DFT results

Compound	Space group	Case	Method	Remark	Result	expt.
FeNi2Cu	P4/mmm	on the lattice of FePd2Cu	LDA	-	average DOS within approximately ±0.2 eV of the Fermi level 1.002 states/eV per atom; average electron speed at the Fermi level 3.088 10⁵ m/s; spin polarization ratio near the Fermi energy -61.77 %; maximum spin magnetic moment on a single atom 2.779 μ_B	-
BaCdIn<sub>3</sub>	#119	-	HSE06	-	average DOS within approximately ±0.2 eV of the Fermi level 0.271 states/eV per atom	-
SrAgIn<sub>2</sub>	#160	-	optB88-vdW	-	average DOS within approximately ±0.2 eV of the Fermi level 0.424 states/eV per atom; average electron speed at the Fermi level 6.934 10⁵ m/s	-
Ti<sub>4</sub>PtAg	#123	-	r²SCAN	-	average DOS within approximately ±0.2 eV of the Fermi level 0.541 states/eV per atom	-
Ti<sub>4</sub>Ta<sub>4</sub>CrMo	#2	-1.2% biaxial strain in the (001) plane	HSE06	-	average DOS within approximately ±0.2 eV of the Fermi level 0.842 states/eV per atom; ΔE vs. the undeformed cell 4.208 meV/atom; mean in-plane normal stress in the tension-positive convention -3.502 GPa	-
NiB	Cmcm	-1.5% uniaxial strain along [010]	AM05	-	average DOS within approximately ±0.2 eV of the Fermi level 0.284 states/eV per atom; average electron speed at the Fermi level 4.527 10⁵ m/s; ΔE vs. the undeformed cell 2.197 meV/atom; uniaxial stress (tension positive) -6.003 GPa	-
GaAl<sub>2</sub>P<sub>3</sub>	#71	-	PBEsol	-	average DOS within approximately ±0.2 eV of the Fermi level 0.426 states/eV per atom; G<sub>H</sub> 38.45 GPa; VRH-averaged elastic modulus E 102.7 GPa; Voigt-Reuss-Hill Poisson ratio ν<sub>VRH</sub> 0.336; polycrystalline longitudinal sound velocity 6.485 km/s; polycrystalline transverse sound velocity 3.222 km/s	-
TaMo<sub>2</sub>CrO<sub>6</sub>	#146	-	r²SCAN	doubtful	average DOS within approximately ±0.2 eV of the Fermi level 0.226 states/eV per atom; spin polarization ratio near the Fermi energy -98.18 %; maximum spin magnetic moment on a single atom 2.353 μ_B	-
ordered LaP<sub>0.5</sub>Sb<sub>0.5</sub>	#123	on the lattice of La2AsSb	r2SCAN+rVV10	-	average DOS within approximately ±0.2 eV of the Fermi level 0.054 states/eV per atom	-
HfTa2WC4	Pmm2	-	HSE06	-	average DOS within approximately ±0.2 eV of the Fermi level 0.257 states/eV per atom	-
Sr2LaCu	P4mm	on the lattice of Ca2LaCu	r²SCAN	-	average DOS within approximately ±0.2 eV of the Fermi level 1.145 states/eV per atom; average electron speed at the Fermi level 2.512 10⁵ m/s; Drude plasma energy ħω_p averaged over directions 2.920 eV; free-carrier plasma energy in the ab plane 3.014 eV; c-axis Drude plasma frequency 2.721 eV; direction-averaged ρλ 18.76 10⁻¹⁶ Ω m²	-
BaSrPtI	#11	-	OFR2	-	average DOS within approximately ±0.2 eV of the Fermi level 0.401 states/eV per atom	-
TaInSe<sub>2</sub>	#187	-	HSE06	-	average DOS within approximately ±0.2 eV of the Fermi level 0.353 states/eV per atom; average electron speed at the Fermi level 5.833 10⁵ m/s	-
Nb<sub>3</sub>Mo<sub>2</sub>Co	#123	-	PBEsol+SOC	-	average DOS within approximately ±0.2 eV of the Fermi level 0.962 states/eV per atom	-
Al<sub>3</sub>BSb<sub>4</sub>	#160	-	rev-vdW-DF2	-	average DOS within approximately ±0.2 eV of the Fermi level 0.035 states/eV per atom	-
Ta3In	P4/mmm	+2.4% biaxial strain in the (100) plane	mBEEF	-	average DOS within approximately ±0.2 eV of the Fermi level 0.542 states/eV per atom; average electron speed at the Fermi level 3.569 10⁵ m/s; ΔE vs. the undeformed cell 14.23 meV/atom; mean in-plane normal stress in the tension-positive convention 5.255 GPa	-
CuGePAs	#160	-	PBEsol	-	average DOS within approximately ±0.2 eV of the Fermi level 0.327 states/eV per atom; average electron speed at the Fermi level 5.976 10⁵ m/s; G<sub>H</sub> 29.79 GPa; VRH-averaged elastic modulus E 79.75 GPa; c<sub>11</sub> 127.2 GPa; c<sub>12</sub> 71.34 GPa	-
CaLaPdGa	F-43m	-	HSE06	-	average DOS within approximately ±0.2 eV of the Fermi level 0.604 states/eV per atom; average electron speed at the Fermi level 5.020 10⁵ m/s; G<sub>H</sub> 18.68 GPa; VRH-averaged elastic modulus E 50.38 GPa; c<sub>11</sub> 72.16 GPa; c<sub>12</sub> 47.19 GPa	-
ZnSbAs<sub>2</sub>	#8	on the lattice of SnSbAs2	HSE06	doubtful: a control may not isolate what it is meant to, or may not be quite as described	average DOS within approximately ±0.2 eV of the Fermi level 0.317 states/eV per atom; average electron speed at the Fermi level 6.842 10⁵ m/s	-
ThSi2-type YSi2	I41/amd	+3% uniaxial strain along [100]	MVS	-	average DOS within approximately ±0.2 eV of the Fermi level 0.424 states/eV per atom	-
LuCo4Ga	F-43m	-	mBEEF	-	average DOS within approximately ±0.2 eV of the Fermi level 1.046 states/eV per atom; spin polarization ratio near the Fermi energy -52.14 %; maximum spin magnetic moment on a single atom 1.330 μ_B	-
La<sub>3</sub>Zn<sub>2</sub>Sn	#123	-	SG4	-	average DOS within approximately ±0.2 eV of the Fermi level 0.915 states/eV per atom	-
CsCl-type MnPd	-	+2.4% biaxial strain in the (001) plane	r²SCAN	not the ground state	average DOS within approximately ±0.2 eV of the Fermi level 0.372 states/eV per atom; spin polarization ratio near the Fermi energy -32.70 %; maximum spin magnetic moment on a single atom 4.241 μ_B; mean in-plane normal stress in the tension-positive convention 1.195 GPa	unstrained MnPd (P4/mmm): ordered moment 4.4 μB (for Mn, neutron diffraction)
RuCu<sub>3</sub>Al<sub>4</sub>	#65	-	vdW-DF3-opt1	-	average DOS within approximately ±0.2 eV of the Fermi level 0.332 states/eV per atom	-